DFT results

| Formula | Symmetry | Case | Method | Bulk modulus [GPa] | observed |
|---|---|---|---|---|---|
| CdYPd5AsP | P4mm | - | MACE-MPA-0 (machine-learned potential) | 114 | - |
| Ba3Sc2O7 | I4/mmm | - | MACE-MPA-0 (machine-learned potential) | 94 | - |
| LuTaO4 | Cmc21 | - | r²SCAN | 120 | - |
| Gd3Al5O12 | Ia-3d | on the lattice of Gd3Ga5O12 | GGA-PBEsol | 131 | - |
| rutile TiO2 | - | - | r²SCAN | 234 | bulk modulus = 203 GPa (rutile, isothermal, pressure derivative assumed 4, static compression) |
| Ru4NiAl5 | C2/m | on the lattice of Ru4NiSi5 | r²SCAN | 275 | - |
| rocksalt InSb | Fm-3m | at 1 GPa | vdW-DF3-opt2 | 55 | InSb (zincblende, F-43m) at ambient pressure: bulk modulus = 47.4 GPa |
| Ba2ZrTiN4 | P4mm | - | GGA-PBEsol | 110 | - |
| Fe14CoPt | I4/mmm | - | MACE-MPA-0 (machine-learned potential) | 204 | - |
| TlInF6 | R-3 | - | LDA | 67 | - |
| Ba2NiWO6 | Fm-3m | - | SevenNet-l3i5 (machine-learned potential) | 136 | - |
| ScHfAu4Si2 | Amm2 | - | r²SCAN | 149 | - |